Calculated properties

compound & space group & method & theoretical VBM–CBM gap [eV] & lab value \\
\hline
β-tungsten monoboride & - & r2SCAN meta-GGA & 0.0 & band gap 0 eV (β, orthorhombic Bf CrB-type, metallic, no gap) \\
Li2MgGe2Te4 & R-3m & r2SCAN+rVV10 & 1.3 & - \\
Si13As9 & C2/m & HSE06 hybrid DFT & 1.6 & - \\
aluminum orthoborate & P6_322 & DD-RSH-CAM & 7.7 & - \\
potassium indium antimonide KInSb4 & Pnma & HSEsol & 0.7 & - \\
Ba11CdTe4O24 & I4_1/a & r2SCAN+rVV10 & 3.6 & - \\
strontium gallium phosphide SrGa2P2 & P6_3/mmc & r2SCAN meta-GGA & 0.4 & - \\
ordered CsSn0.5Si0.5Te2 & P2_1/c & HSE06 hybrid DFT & 2.0 & - \\
Lu3BiMo2O12 & P-1 & r2SCAN+U & 2.7 & - \\
magnesium beryllium carbide MgBeC & P4/nmm & HSE06 hybrid DFT & 2.2 & - \\
Rb3NaCuSiAs3 & P-6 & HSE06 hybrid DFT & 0.9 & - \\
Y2Ti3O9 & P212121 & DD-r2SCANH with spin-orbit coupling & 4.9 & - \\
TaW2ReS8 & Pmmn & HSE06 hybrid DFT & 1.5 & - \\
TaSbO4 & C2/c & HSE06 hybrid DFT & 3.7 & TaSbO4 (phase not stated): band gap 3.7 eV (powder) \\
ordered ZnZr0.9375Ti0.0625N2 & P1 & TASK & 2.8 & - \\
lead magnesium selenide Pb4MgSe5 & C2/m & HSE06 hybrid DFT & 1.0 & - \\